DFT results

crystal & case & method & remark & absolute IR intensity A per cell (E-field perpendicular to the surface) [km/mol] \\
\hline
Si(100)-(2×1), with one H on each dimer atom & band of the bend of SiH bonded to three Si (6 modes per cell) at the reacting site before the step Si-H* + Si(nPr)Cl3 → Si-Si(nPr)Cl2* + HCl, 1.2 nm² cell & r²SCAN+rVV10 & not checked against measurements; this method's intensities are noisy on Si and Ge, and weak ones by twofold or more & 0.5 \\
amorphous SiO2 with 4.1 OH per nm² & band of the bend of OH bonded to Si (mixed with the rock of CH3 bonded to N; 2 modes per cell) at the reacting site after the step O-H* + O-Hf(C5H5)(NMe2)2* → (O)2Hf(C5H5)(NMe2)* + HNMe2 (earlier: HfCp(NMe2)3 binds at O-H and loses NMe2 as HNMe2), 1.5 nm² cell & rev-vdW-DF2 & not checked against measurements; one small patch, and a learned potential made the glass; the product may have lower forms & 51 \\